Relaxed structures from a DFT study of interstitial Cl in Al7BN8 (Cm)

They can include metastable forms and reference structures, such as a clean host or a free molecule. Learned potentials proposed many of the starting structures, and made any amorphous part.

A periodic cell (Al42B6ClN48, charge -3), relaxed in r2SCAN with forces of up to 0.40 eV/Å left:
97
Lattice="9.7657 0 0.0055 4.8829 -9.1373 0.0027 -0.0177 0 -10.5579" pbc="T T T"
N 12.894 -6.15 -10.499
Al 5.003 -6.099 -10.528
Al 9.785 -6.136 -10.545
Al 4.906 -3.06 -10.549
Al 9.9 -3.079 -10.539
N 8.011 -3.009 -10.493
Al 9.72 -0.006 -10.529
Al 7.438 -1.343 -9.838
Al 7.399 -7.671 -9.71
N 5.544 -7.623 -9.676
Al 2.568 -1.529 -9.748
N 10.49 -1.547 -9.733
Al 12.369 -7.722 -9.579
N 10.444 -7.63 -9.635
Al 2.481 -4.65 -9.611
N 5.488 -4.554 -9.597
N 10.353 -4.622 -9.606
Al 7.367 -4.546 -9.592
N 5.558 -1.54 -9.646
N 8.439 -0.144 -8.66
Al 9.948 -1.361 -7.996
N 7.97 -7.793 -7.88
Al 4.823 -7.715 -7.94
Al 9.871 -7.629 -7.869
Al 4.992 -1.556 -7.856
N 3.085 -1.447 -7.893
Al 4.875 -4.687 -7.834
N 2.982 -4.611 -7.764
Al 9.809 -4.558 -7.823
N 12.715 -7.161 -7.692
N 7.87 -4.651 -7.705
Cl 7.77 -2.071 -7.599
Al 12.311 -8.867 -7.074
B 2.521 -0.005 -7.082
N 5.797 -9.114 -7.041
N 5.504 -6.202 -7.003
N 10.529 -6.048 -6.973
B 12.191 -5.964 -6.951
Al 2.478 -2.978 -6.962
N 10.377 -2.974 -7.028
N 5.599 -0.019 -7.01
Al 7.344 -6.301 -6.936
N 5.614 -3.23 -6.923
B 7.191 -3.537 -6.742
N 3.015 -0.044 -5.625
Al 4.884 -6.152 -5.266
N 12.747 -6.039 -5.35
N 7.841 -3.25 -5.293
Al 9.78 -3.074 -5.264
Al 0.188 -0.026 -5.295
Al 4.863 -0.033 -5.264
N 8.047 -0.027 -5.345
N 7.983 -6.224 -5.193
Al 9.851 -6.118 -5.235
Al 4.934 -3.115 -5.194
N 3.08 -3.012 -5.206
N 10.41 -7.653 -4.389
N 5.528 -7.639 -4.355
Al 12.28 -7.645 -4.413
N 5.517 -1.562 -4.395
Al 7.386 -1.55 -4.423
N 10.391 -1.568 -4.368
Al 7.355 -4.755 -4.252
N 5.474 -4.657 -4.311
N 10.364 -4.574 -4.335
Al 2.48 -4.527 -4.317
Al 2.561 -1.411 -4.268
Al 7.457 -7.816 -4.25
Al 5.003 -7.651 -2.578
Al 9.753 -7.675 -2.621
N 12.834 -7.743 -2.621
Al 9.833 -4.631 -2.55
Al 4.875 -1.514 -2.621
Al 9.882 -1.536 -2.58
N 7.952 -1.443 -2.618
N 7.925 -4.675 -2.453
Al 4.933 -4.574 -2.538
N 3.031 -4.537 -2.487
N 7.884 -7.298 -2.394
N 3.002 -1.899 -2.415
B 12.245 -9.123 -1.868
Al 2.577 -0.028 -1.904
N 5.719 -0.022 -1.802
N 10.431 -6.162 -1.718
Al 12.274 -6.185 -1.688
N 5.694 -6.073 -1.705
B 7.364 -6.047 -1.658
B 2.482 -3.158 -1.688
N 10.575 -3.12 -1.721
N 5.552 -3.034 -1.721
Al 7.395 -3.019 -1.71
N 0.698 -0.025 -1.718
N 12.749 -9.1 -0.452
N 7.905 -6.055 -0.058
N 3.032 -3.146 -0.092
N 3.195 -0.017 -0.077
Al 5.059 0 -0.031

A periodic cell (Al42B6ClN48, charge -2, atomic moments summing to 0.4 μB), relaxed in r2SCAN with forces of up to 0.39 eV/Å left:
97
Lattice="9.7657 0 0.0055 4.8829 -9.1373 0.0027 -0.0177 0 -10.5579" pbc="T T T"
Al 5.003 -6.118 -10.544
Al 9.768 -6.111 -10.545
N 12.877 -6.06 -10.499
Al 4.791 -3.053 -10.502
N 3.113 -0.052 -10.513
Al 4.99 -0.014 -10.53
Al 9.763 -0.04 -10.541
Al 2.527 -4.398 -9.843
N 5.588 -4.593 -9.726
Al 7.428 -4.574 -9.714
Al 7.374 -1.582 -9.679
N 5.525 -1.531 -9.666
N 5.448 -7.663 -9.615
Al 7.342 -7.689 -9.621
N 10.35 -7.604 -9.601
Al 12.229 -7.598 -9.604
N 10.411 -4.59 -9.646
Al 2.575 -1.621 -9.589
N 10.414 -1.535 -9.636
N 3.545 -3.188 -8.673
Al 5.045 -4.407 -7.99
Al 9.853 -4.61 -7.855
N 7.943 -4.482 -7.851
Al 4.798 -1.621 -7.936
Al 9.848 -1.534 -7.869
N 7.837 -7.658 -7.774
Al 9.731 -7.734 -7.839
Al 4.899 -7.603 -7.832
N 7.946 -1.71 -7.844
N 12.725 -7.697 -7.715
N 2.921 -1.072 -7.702
Cl 2.864 -5.116 -7.612
Al 2.524 -2.78 -7.092
N 5.619 -9.093 -6.978
B 7.275 -9.014 -6.962
N 5.467 -6.022 -7.029
Al 7.331 -6.039 -6.967
B 7.375 -3.053 -7.04
N 10.46 -3.068 -7.021
N 5.778 -3.024 -7.017
N 5.475 -0.108 -7.001
N 10.469 -6.276 -6.925
Al 7.314 -0.195 -6.943
B 12.041 -6.58 -6.752
N 7.883 -3.089 -5.53
N 7.828 -9.092 -5.354
N 3.125 -3.073 -5.351
N 12.69 -6.288 -5.297
Al 4.859 -6.127 -5.274
Al 5.022 -3.073 -5.287
Al 9.75 -3.081 -5.293
Al 4.845 -0.054 -5.271
Al 9.789 -6.164 -5.198
N 7.932 -6.078 -5.212
N 7.95 -0.114 -5.201
Al 0.057 -0.024 -5.246
Al 2.468 -4.597 -4.433
N 5.467 -4.619 -4.369
N 10.358 -4.6 -4.391
Al 2.477 -1.556 -4.424
N 10.364 -1.571 -4.385
N 5.486 -1.546 -4.353
Al 12.207 -7.785 -4.258
N 10.329 -7.701 -4.312
N 5.452 -7.621 -4.34
Al 7.332 -7.586 -4.321
Al 7.375 -4.525 -4.306
Al 7.388 -1.658 -4.287
Al 4.933 -7.662 -2.556
Al 4.948 -4.576 -2.582
Al 9.783 -4.597 -2.605
N 3.026 -4.495 -2.625
N 3.025 -1.647 -2.629
Al 4.952 -1.567 -2.575
Al 9.776 -1.547 -2.606
N 12.788 -7.755 -2.458
Al 9.799 -7.635 -2.539
N 7.895 -7.549 -2.49
N 7.887 -4.857 -2.454
N 7.887 -1.294 -2.435
B 2.437 -3.029 -1.873
Al 7.391 -3.075 -1.804
N 10.55 -3.068 -1.81
B 12.225 -9.13 -1.666
B 7.343 -6.166 -1.697
N 5.682 -6.141 -1.734
N 10.421 -6.102 -1.716
Al 12.263 -6.088 -1.707
N 5.532 -3.072 -1.701
Al 2.491 -0.071 -1.694
N 0.65 -0.048 -1.719
N 5.683 -0.007 -1.716
N 2.937 -3.008 -0.458
N 12.766 -9.123 -0.073
N 7.894 -6.169 -0.106
N 8.05 -3.063 -0.04
Al 9.918 -3.045 -0.021

A periodic cell (Al105B15ClN120, charge -3), relaxed in r2SCAN:
241
Lattice="9.7746 -9.1373 5.2844 -9.7746 -9.1373 -5.2844 4.8652 -9.1373 -10.5552" pbc="T T T"
Al -4.935 -16.783 -13.207
Al 0.035 -22.883 -13.132
N -1.828 -19.683 -13.092
N -1.803 -16.87 -13.078
Al 0.047 -13.679 -13.134
N 0.767 -21.379 -12.281
N 0.688 -18.283 -12.294
B -2.398 -18.232 -12.269
N -4.248 -15.249 -12.303
Al -2.408 -15.244 -12.281
N 0.781 -15.18 -12.276
N -1.876 -18.277 -10.673
N -1.903 -12.189 -10.701
N 2.951 -21.386 -10.634
Al 0.025 -18.283 -10.589
N 3.117 -18.285 -10.61
Al -4.91 -15.229 -10.586
N 2.953 -15.171 -10.618
N 3.127 -24.413 -10.516
Al 0.103 -21.348 -10.541
N -1.768 -15.226 -10.544
Al 0.111 -15.218 -10.537
Al 0.003 -12.164 -10.547
N 3.128 -12.12 -10.5
Al 4.791 -9.121 -10.475
Al 2.536 -10.464 -9.83
N 5.553 -25.879 -9.656
N 0.601 -19.79 -9.655
Al 2.486 -19.778 -9.701
N 5.47 -19.83 -9.65
N 0.606 -16.777 -9.651
Al 2.489 -16.795 -9.699
N -4.279 -16.73 -9.656
Al -2.398 -16.725 -9.667
N 5.467 -16.735 -9.65
N -4.283 -13.73 -9.655
Al -2.411 -13.736 -9.663
N 5.615 -10.658 -9.718
Al 2.476 -22.92 -9.615
N 5.489 -22.816 -9.646
N 0.585 -13.669 -9.609
N 5.47 -13.737 -9.636
Al 2.47 -13.644 -9.604
N 0.659 -10.662 -9.639
N 3.565 -9.246 -8.675
Al 5.077 -10.474 -7.982
Al 4.938 -22.863 -7.866
Al 0.05 -19.819 -7.884
Al 4.941 -19.796 -7.874
Al 0.045 -16.784 -7.883
Al 4.944 -16.78 -7.874
Al -4.822 -13.696 -7.875
Al 4.944 -13.698 -7.851
Al -4.82 -10.682 -7.877
N -1.816 -10.59 -7.87
N 3.021 -22.864 -7.78
N 7.905 -22.713 -7.808
N 7.899 -19.936 -7.825
N 3.022 -19.659 -7.821
N 3.027 -16.948 -7.822
N -1.868 -16.644 -7.826
N 7.885 -16.628 -7.824
N -1.893 -13.857 -7.807
Al -0.003 -13.802 -7.85
N 7.887 -13.845 -7.807
N -6.737 -10.792 -7.807
Al 0.099 -10.672 -7.847
N 2.993 -13.767 -7.719
N 2.959 -7.142 -7.69
Cl 2.887 -11.184 -7.588
N 10.522 -18.274 -7.09
N -4.068 -9.153 -7.073
B -2.417 -9.144 -7.071
Al 2.529 -8.842 -7.072
N 0.632 -21.307 -6.996
Al 2.473 -21.272 -6.981
N 5.695 -21.324 -7.022
B 7.327 -21.334 -7.017
N 10.416 -21.299 -6.986
N 0.803 -18.3 -7.031
B 2.453 -18.309 -7.04
N 5.537 -18.286 -7.005
Al 7.38 -18.287 -7.003
Al 2.46 -15.385 -6.956
N 0.623 -15.299 -6.986
N 10.4 -15.264 -6.994
N -4.089 -15.238 -7.035
B -2.459 -15.226 -7.014
N 5.682 -15.237 -7.016
B 7.321 -15.235 -7.008
B -7.308 -12.197 -7.004
N -4.222 -12.19 -7.013
Al -2.381 -12.175 -6.968
Al 7.363 -12.172 -7.001
N 5.499 -12.12 -7.042
N 0.694 -9.137 -7.003
N 5.8 -9.077 -6.994
N 0.721 -12.352 -6.925
B 2.299 -12.647 -6.745
N 12.691 -18.213 -5.725
N -1.92 -9.152 -5.625
N 2.975 -18.3 -5.404
N -1.932 -15.226 -5.433
N 7.864 -15.244 -5.42
N -6.747 -12.211 -5.421
N 3.117 -21.309 -5.253
Al 4.994 -21.328 -5.27
Al 0.11 -18.296 -5.273
Al 4.873 -18.292 -5.287
N 8.024 -18.286 -5.282
Al 9.913 -18.264 -5.287
Al -0.038 -15.268 -5.27
Al 4.986 -15.253 -5.26
Al 9.779 -15.264 -5.264
N 2.942 -12.353 -5.282
Al -4.846 -12.186 -5.281
Al 4.868 -12.211 -5.296
N 7.992 -12.201 -5.265
N -6.577 -9.132 -5.275
Al -4.695 -9.141 -5.278
Al -0.053 -9.147 -5.254
N 3.141 -9.145 -5.324
Al 5.022 -9.136 -5.285
N 2.973 -6.037 -5.331
N 3.107 -15.296 -5.233
N -1.802 -12.163 -5.216
Al 0.048 -12.233 -5.19
N -1.769 -6.143 -5.226
Al 0.1 -6.09 -5.244
N 0.603 -19.829 -4.363
Al 2.479 -19.834 -4.358
N 5.499 -19.786 -4.374
Al 7.383 -19.782 -4.393
Al -2.418 -16.783 -4.431
N 0.601 -16.762 -4.359
N 5.493 -16.794 -4.374
Al 7.378 -16.792 -4.394
N 10.423 -16.753 -4.351
N -4.29 -13.706 -4.358
N 5.49 -13.706 -4.373
Al 7.372 -13.699 -4.375
N -4.248 -10.688 -4.367
N 0.615 -10.677 -4.388
Al 2.471 -10.651 -4.4
N 5.48 -10.7 -4.385
Al 7.373 -10.699 -4.39
Al -7.181 -10.639 -4.405
Al -7.235 -7.654 -4.368
N -4.227 -7.605 -4.364
N 0.628 -7.632 -4.381
Al 2.491 -7.641 -4.381
N 0.591 -4.534 -4.35
Al 2.477 -16.778 -4.345
Al 12.353 -16.827 -4.296
Al 2.45 -13.852 -4.272
N 0.572 -13.791 -4.325
N 10.357 -13.754 -4.342
Al -2.411 -13.674 -4.341
Al -2.325 -10.559 -4.282
Al -2.308 -7.735 -4.282
Al 2.473 -4.518 -4.343
N -1.864 -16.863 -2.636
N 7.936 -16.865 -2.586
Al 0.057 -16.784 -2.574
Al 4.957 -16.759 -2.589
Al 9.855 -16.751 -2.579
Al 4.958 -13.744 -2.583
Al 9.807 -13.684 -2.569
Al -4.761 -10.666 -2.584
Al 4.944 -10.666 -2.603
Al -0.033 -10.622 -2.618
N 3.041 -10.551 -2.555
Al -0.03 -7.672 -2.62
Al -4.744 -7.62 -2.584
Al 4.949 -7.636 -2.599
Al 0.056 -4.59 -2.574
N 3.039 -16.646 -2.515
N 3.042 -13.869 -2.485
N -1.866 -13.677 -2.504
Al 0.036 -13.716 -2.55
N 7.895 -13.591 -2.524
N 7.908 -10.8 -2.548
N 3.045 -7.755 -2.538
N -1.851 -4.619 -2.507
N 3.036 -4.443 -2.515
N -1.908 -11.023 -2.415
N -1.903 -7.268 -2.406
Al -2.296 -9.146 -1.907
N 5.692 -12.2 -1.757
N 0.647 -18.281 -1.692
Al 2.485 -18.285 -1.68
Al -2.393 -15.296 -1.692
B 2.467 -15.252 -1.696
N 5.554 -15.25 -1.723
Al 7.399 -15.27 -1.682
N 0.827 -15.245 -1.734
N 10.53 -15.172 -1.707
B 12.207 -15.092 -1.691
B -2.439 -12.265 -1.696
N 0.637 -12.172 -1.743
Al 2.472 -12.186 -1.725
B 7.327 -12.218 -1.735
N 5.534 -9.154 -1.74
Al 7.371 -9.156 -1.737
N 0.857 -9.149 -1.737
B 2.441 -9.147 -1.74
N 0.639 -6.125 -1.739
Al 2.473 -6.112 -1.728
B -2.434 -6.024 -1.698
N 0.83 -3.059 -1.744
Al -2.377 -3.002 -1.707
N 7.852 -12.213 -0.15
N 3.021 -15.237 -0.118
N 2.982 -9.15 -0.126
Al 4.924 -15.256 0.01
Al 0.14 -15.236 0.021
Al -0.02 -12.195 -0.02
N 3.128 -12.192 0
Al 5.005 -12.204 0.002
Al 9.75 -12.19 0.004
Al 4.871 -9.153 -0.023
N 8.006 -9.151 -0.016
Al 0.118 -9.147 -0.01
Al -0.019 -6.094 -0.02
N 3.116 -6.102 0.002
Al 4.991 -6.095 0.002
Al 0.155 -3.038 0.013
Al 7.383 -13.772 0.932
Al 2.502 -13.688 0.898
N 5.499 -13.733 0.925
Al 2.484 -10.705 0.889
N 5.49 -10.653 0.887
Al 7.371 -10.657 0.865
Al 2.481 -7.594 0.887
N 5.477 -7.647 0.883
Al 2.496 -4.605 0.897
Al 4.948 -10.677 2.667
N 7.923 -10.555 2.667
Al 9.839 -10.646 2.708
Al 4.933 -7.608 2.663
B 7.34 -9.097 3.421

A periodic cell (Al105B15ClN120, charge -2, atomic moments summing to 0.4 μB), relaxed in r2SCAN with forces of up to 0.10 eV/Å left:
241
Lattice="9.7746 -9.1373 5.2844 -9.7746 -9.1373 -5.2844 4.8652 -9.1373 -10.5552" pbc="T T T"
Al -0.06 -19.821 -13.205
Al 0.036 -16.756 -13.131
Al -4.856 -16.713 -13.141
N -1.879 -16.75 -13.065
Al 0.049 -13.695 -13.132
N -1.937 -19.312 -12.975
N 0.89 -21.256 -12.275
N 0.622 -18.288 -12.298
B -2.468 -18.124 -12.266
N -4.262 -15.208 -12.275
N 0.809 -15.226 -12.288
Al -2.419 -15.162 -12.238
N -1.938 -12.207 -10.806
N 2.981 -21.319 -10.665
N 2.989 -15.228 -10.675
N 3.098 -24.373 -10.556
Al 0.119 -21.315 -10.565
Al -0.042 -18.265 -10.582
N -1.939 -18.207 -10.612
Al -4.902 -15.217 -10.554
N 3.113 -18.275 -10.55
N -1.774 -15.189 -10.51
Al 0.1 -15.225 -10.535
Al -0.052 -12.197 -10.521
N 3.139 -12.192 -10.533
Al 2.461 -22.882 -9.668
N 0.582 -19.769 -9.651
Al 2.465 -19.763 -9.662
Al 2.468 -16.782 -9.666
N 5.471 -25.916 -9.635
N 5.473 -22.83 -9.65
N 5.478 -19.823 -9.646
N 0.596 -16.776 -9.649
N -4.303 -16.713 -9.624
Al -2.416 -16.678 -9.611
N 5.474 -16.732 -9.616
N -4.273 -13.73 -9.637
Al -2.375 -13.67 -9.592
N 0.622 -13.699 -9.635
Al 2.494 -13.681 -9.639
N 5.543 -13.711 -9.635
N 0.617 -10.691 -9.635
Al 2.489 -10.705 -9.641
N 5.532 -10.652 -9.632
Al 4.92 -22.86 -7.874
Al 0.05 -19.815 -7.874
Al 4.915 -19.828 -7.872
Al 4.881 -16.859 -7.853
Al 0.053 -16.737 -7.871
Al -4.814 -13.691 -7.856
Al 0.017 -13.694 -7.869
N -6.753 -10.745 -7.913
Al -4.82 -10.684 -7.854
Al 0.019 -10.694 -7.865
Al 4.971 -10.648 -7.865
N 3.003 -22.98 -7.83
N 7.906 -22.717 -7.832
N 7.911 -19.977 -7.832
Al 9.827 -19.827 -7.847
N 3.001 -19.685 -7.823
N 2.99 -16.906 -7.814
Al 9.816 -16.751 -7.83
N -1.859 -16.659 -7.785
Al 4.991 -13.726 -7.848
N 3.074 -13.607 -7.798
N 3.053 -10.793 -7.8
N 3.004 -7.489 -7.817
N 7.868 -16.83 -7.717
N -1.885 -13.96 -7.723
N -1.883 -10.429 -7.713
Cl 7.763 -14.241 -7.589
B -7.331 -12.132 -7.136
Al 7.422 -11.88 -7.08
B 7.336 -21.353 -7.046
N 0.633 -21.333 -7.017
Al 2.475 -21.335 -7.01
N 5.672 -21.342 -7.043
N 10.416 -21.328 -6.969
N 0.789 -18.282 -7.027
B 2.418 -18.28 -7.013
N 5.505 -18.347 -6.977
N 10.571 -18.281 -6.997
N -4.085 -15.258 -7.011
B -2.433 -15.263 -6.984
N 0.65 -15.224 -7.01
Al 2.487 -15.24 -6.987
N 10.366 -15.163 -7.036
N -4.234 -12.185 -6.98
Al -2.378 -12.191 -7.047
N 0.857 -12.196 -7.01
B 2.463 -12.188 -6.999
N 5.586 -12.18 -7.019
N 0.652 -9.163 -7.005
Al 2.492 -9.151 -6.988
N -4.085 -9.128 -7
B -2.431 -9.131 -6.957
N 5.636 -9.072 -6.994
Al 7.344 -18.445 -6.925
N 5.599 -15.401 -6.928
B 7.176 -15.706 -6.749
N -6.835 -12.116 -5.734
N 2.954 -18.28 -5.429
N 12.756 -18.291 -5.394
N -1.887 -15.279 -5.382
N 3 -12.193 -5.4
N -1.893 -9.114 -5.364
N 2.966 -6.104 -5.432
N 3.122 -21.33 -5.295
Al 5.013 -21.337 -5.266
Al 0.095 -18.279 -5.273
Al 4.856 -18.326 -5.257
N 7.807 -15.406 -5.279
Al 9.737 -15.261 -5.291
Al -0.001 -15.245 -5.29
N -1.719 -12.175 -5.295
Al 0.14 -12.183 -5.27
Al 4.9 -12.191 -5.302
N 8.009 -12.187 -5.322
Al -9.747 -9.162 -5.275
Al -4.762 -9.129 -5.253
Al -0.004 -9.143 -5.283
N 3.121 -9.136 -5.253
Al 0.109 -6.102 -5.272
N 7.991 -18.366 -5.203
Al 9.867 -18.304 -5.24
Al 4.944 -15.288 -5.192
N 3.088 -15.25 -5.241
Al -4.958 -12.162 -5.225
N -6.64 -9.159 -5.246
Al 4.998 -9.119 -5.248
N 0.584 -19.829 -4.392
Al 2.468 -19.832 -4.423
Al -2.41 -16.797 -4.358
N 0.593 -16.747 -4.357
Al 2.467 -16.747 -4.357
N 10.37 -16.745 -4.368
Al 12.251 -16.737 -4.379
N -4.167 -13.703 -4.448
Al -2.33 -13.683 -4.422
N 0.609 -13.738 -4.364
Al 2.484 -13.741 -4.369
N 5.484 -13.706 -4.377
Al 7.362 -13.701 -4.4
N 10.341 -13.745 -4.38
Al -2.38 -10.694 -4.385
N 5.495 -10.69 -4.371
Al 7.38 -10.678 -4.382
N -4.226 -10.645 -4.385
N 0.63 -10.64 -4.362
Al 2.503 -10.633 -4.372
Al -7.28 -7.661 -4.356
N -4.283 -7.572 -4.355
Al -2.401 -7.579 -4.357
N 0.609 -7.638 -4.359
Al 2.488 -7.643 -4.368
N 0.598 -4.554 -4.388
Al 2.484 -4.554 -4.411
Al 7.4 -19.893 -4.289
N 5.501 -19.807 -4.348
Al 7.337 -16.916 -4.255
N 5.453 -16.835 -4.314
Al -7.173 -10.728 -4.311
N -6.207 -12.292 -3.394
Al -4.698 -13.514 -2.711
Al 0.055 -16.772 -2.577
Al 9.835 -16.787 -2.579
Al 0.067 -13.699 -2.587
Al 4.95 -13.723 -2.589
Al 9.821 -13.708 -2.594
Al 0.085 -10.67 -2.588
Al 4.953 -10.655 -2.59
Al 0.069 -7.597 -2.579
Al 4.943 -7.629 -2.567
Al 0.065 -4.585 -2.605
N 3.036 -4.484 -2.611
N -1.867 -16.884 -2.516
N 7.923 -16.877 -2.469
Al 4.922 -16.759 -2.543
N 3.013 -16.633 -2.512
N 3.035 -13.835 -2.531
N -1.838 -13.58 -2.54
N 7.904 -13.585 -2.544
N -1.812 -10.778 -2.529
N 7.907 -10.807 -2.529
N 3.04 -10.54 -2.526
N 3.027 -7.744 -2.512
N -1.846 -7.482 -2.517
N -1.85 -4.698 -2.532
N 0.771 -3.039 -1.808
N 0.649 -18.286 -1.723
Al 2.495 -18.302 -1.693
Al -2.416 -15.214 -1.73
N 0.811 -15.235 -1.745
B 2.445 -15.245 -1.721
N 5.529 -15.229 -1.717
Al 7.372 -15.23 -1.703
N 10.571 -15.241 -1.747
B 12.205 -15.248 -1.734
N 0.663 -12.187 -1.723
Al 2.5 -12.188 -1.717
N 5.694 -12.19 -1.746
B 7.327 -12.19 -1.737
B -2.406 -12.14 -1.714
N 5.531 -9.151 -1.713
Al 7.373 -9.155 -1.706
Al -2.408 -9.147 -1.725
N 0.825 -9.133 -1.74
B 2.449 -9.123 -1.721
B -2.428 -6.093 -1.723
N 0.666 -6.086 -1.714
Al 2.513 -6.076 -1.707
Al -2.383 -3.054 -1.698
N 2.971 -15.238 -0.134
N 7.849 -12.192 -0.13
N 2.972 -9.126 -0.12
Al 0.117 -15.24 0.009
Al 4.87 -15.229 0.004
N 8.008 -15.225 0.024
Al 0.003 -12.188 -0.005
N 3.128 -12.189 0.008
Al 5.004 -12.19 0.016
Al 9.748 -12.194 -0.013
N 7.995 -9.152 0.026
Al 0.125 -9.137 0.011
Al 4.87 -9.144 0.003
Al 0.026 -6.077 0.012
Al 5.028 -6.093 0.023
Al 0.158 -3.033 -0.004
N 3.137 -6.047 0.055
Al 2.558 -4.376 0.723
Al 2.489 -13.688 0.897
N 5.49 -13.729 0.922
Al 7.37 -13.741 0.914
Al 2.493 -10.695 0.899
N 5.486 -10.645 0.922
Al 7.365 -10.641 0.912
N 5.469 -7.653 0.94
Al 2.49 -7.576 0.94
Al 9.822 -10.644 2.676
N 7.909 -10.537 2.754
B 7.34 -9.148 3.571

A periodic cell (Al42B6ClN48, charge -2, net moment 1 μB), relaxed in HSE06:
97
Lattice="9.7657 0 0.0055 4.8829 -9.1373 0.0027 -0.0177 0 -10.5579" pbc="T T T"
Al 5.004 -6.115 -10.542
Al 9.767 -6.111 -10.545
N 12.878 -6.057 -10.498
Al 4.793 -3.05 -10.509
N 3.113 -0.051 -10.516
Al 4.991 -0.013 -10.529
Al 9.759 -0.038 -10.543
Al 2.525 -4.394 -9.847
N 5.59 -4.587 -9.73
Al 7.431 -4.571 -9.713
Al 7.377 -1.583 -9.677
N 5.525 -1.532 -9.666
N 5.445 -7.663 -9.616
Al 7.341 -7.691 -9.623
N 10.348 -7.603 -9.6
Al 12.228 -7.592 -9.601
N 10.41 -4.591 -9.644
Al 2.57 -1.613 -9.592
N 10.411 -1.533 -9.639
N 3.542 -3.178 -8.678
Al 5.049 -4.403 -7.994
Al 9.857 -4.612 -7.853
Al 4.804 -1.614 -7.933
Al 9.853 -1.537 -7.87
N 7.837 -7.66 -7.772
Al 9.732 -7.74 -7.837
Al 4.9 -7.599 -7.831
N 7.946 -4.479 -7.848
N 7.949 -1.718 -7.839
N 12.723 -7.702 -7.707
N 2.923 -1.067 -7.704
Cl 2.858 -5.13 -7.602
Al 2.522 -2.773 -7.094
N 5.624 -9.093 -6.98
B 7.278 -9.015 -6.969
N 5.463 -6.019 -7.03
Al 7.325 -6.037 -6.966
B 7.379 -3.054 -7.037
N 10.462 -3.07 -7.021
N 5.785 -3.023 -7.02
N 5.478 -0.108 -6.998
N 10.473 -6.284 -6.92
Al 7.313 -0.202 -6.939
B 12.041 -6.592 -6.747
N 7.881 -3.091 -5.534
N 7.821 -9.091 -5.36
N 3.125 -3.077 -5.356
N 12.681 -6.299 -5.296
Al 4.852 -6.126 -5.278
Al 5.023 -3.074 -5.291
Al 9.75 -3.083 -5.297
Al 4.84 -0.057 -5.273
Al 9.787 -6.168 -5.194
N 7.93 -6.081 -5.215
N 7.952 -0.114 -5.201
Al 0.058 -0.025 -5.247
Al 2.467 -4.597 -4.437
N 5.464 -4.62 -4.37
N 10.355 -4.601 -4.389
Al 2.477 -1.56 -4.431
N 10.362 -1.573 -4.385
N 5.484 -1.548 -4.354
Al 12.204 -7.794 -4.252
N 10.324 -7.707 -4.309
N 5.448 -7.619 -4.341
Al 7.33 -7.585 -4.32
Al 7.373 -4.533 -4.307
Al 7.387 -1.654 -4.287
Al 4.936 -7.662 -2.555
Al 4.95 -4.574 -2.581
Al 9.788 -4.601 -2.602
N 3.025 -4.488 -2.627
N 3.023 -1.652 -2.631
Al 4.954 -1.568 -2.576
Al 9.781 -1.54 -2.604
N 12.788 -7.758 -2.45
Al 9.801 -7.634 -2.536
N 7.893 -7.543 -2.486
N 7.889 -4.859 -2.45
N 7.888 -1.288 -2.43
B 2.441 -3.027 -1.872
Al 7.391 -3.073 -1.798
N 10.554 -3.066 -1.812
B 12.228 -9.132 -1.669
B 7.346 -6.161 -1.702
N 5.686 -6.14 -1.734
N 10.424 -6.104 -1.713
Al 12.264 -6.085 -1.704
N 5.536 -3.071 -1.702
Al 2.493 -0.07 -1.695
N 0.653 -0.045 -1.717
N 5.687 -0.009 -1.715
N 2.935 -3.005 -0.461
N 12.758 -9.121 -0.076
N 7.889 -6.167 -0.112
N 8.052 -3.061 -0.038
Al 9.92 -3.046 -0.022
